WHf3C4 [Cmmm], (201) surface plane / r²SCAN / work function Φ: 3.38 eV
Os2ZrSc [Fm-3m], (311) surface plane / r²SCAN / work function Φ: 3.44 eV
HfAsN [Cmcm], (010) surface / r²SCAN / work function Φ: 5.00 eV
CaB2C2 [P4/mbm], (001) surface / r²SCAN / work function Φ: 1.64 eV
ZrTe4 [P4/mcc], (110) surface plane / r2SCAN+rVV10 / work function Φ: 4.60 eV
Hf15Ti4C16As4 [R-3m], (0001) surface / r2SCAN+rVV10 / work function Φ: 5.72 eV
MnNb [Pm-3m], (211) surface plane, no spin / r²SCAN / work function Φ: 3.66 eV
Cu3Mn [Pm-3m], (111) surface plane / r²SCAN / work function Φ: 4.57 eV
Ga2Zr [Imma], (112) surface plane / r²SCAN / work function Φ: 4.35 eV
RuLa2 [Pnma], (110) surface plane / r²SCAN / work function Φ: 2.68 eV
Ba2B3C15 [P63/mmc], (0001) surface / r²SCAN / work function Φ: 2.15 eV
NiCoSi2 [P2_1/m], (011) surface plane, no spin / r²SCAN / work function Φ: 4.55 eV
Zr2GaSb3 [P-4m2], (001) surface / r²SCAN / work function Φ: 4.79 eV
Hf9Pb4N6 [R-3m], (0001) surface plane / r²SCAN / work function Φ: 4.47 eV
Cu2SrSi2 [I4/mmm], (103) surface plane / r²SCAN / work function Φ: 3.49 eV
Al4In [R-3m], (001) surface plane / r²SCAN / work function Φ: 3.97 eV
Ta4Co2Se13 [C2/m], (40-1) surface plane, no spin / r2SCAN+rVV10 / work function Φ: 4.93 eV
Ta2Ti5Si2N10 [P-3m1], (0001) surface plane / r²SCAN / work function Φ: 5.08 eV
Sc5Se6S2 [P2_1], (100) surface plane / r2SCAN+rVV10 / work function Φ: 5.73 eV
ZrNiSi2 [P4/nmm], (102) surface / r²SCAN / work function Φ: 4.37 eV
Co2Ge3 [C2/c], (31-3) surface plane / r²SCAN / work function Φ: 4.62 eV
In2Sr6NF [I4/mmm], (100) surface plane / r²SCAN / work function Φ: 2.77 eV
IrS (iridium monosulfide) [P4_2/mmc], (101) surface plane / r2SCAN+rVV10 / work function Φ: 5.15 eV
TiNiCu2 [Pmmn], (001) surface, no spin / r²SCAN / work function Φ: 4.56 eV